{"compound": "WCo7", "space_group": "Fm-3m", "system": "+2% biaxial strain in the (001) plane, other dimensions held", "method": "PBEsol+DMFT", "computed bandgap energy [eV]": 0.0}
{"compound": "Mg4CdHgTe6", "space_group": "P1, No. 1", "method": "GLLB-SC", "computed bandgap energy [eV]": 2.7}